Computed values

| formula | symmetry | system | method | computed gap between filled and empty levels [eV] |
|---|---|---|---|---|
| La2PdO2 | I4/mmm | Sr substituting for La, 1 in 10 | HSE06 hybrid DFT | 0.000 |
| In7As3Sb4 | R3m | Sn substituting for Sb (site 4 of 4), 25% Sn | HSE06 hybrid DFT | 0.000 |
| triclinic Hf₂ZrTiSe₈ | P1 | Sb_Se defect (site 4 of 8), 1 in 16 | HSE06+D3(BJ) | 0.000 |
| hexagonal perovskite Ba₅Nb₄O₁₅ | - | Li_Nb defect (3-fold site), 1 in 4 | EV93 | 0.000 |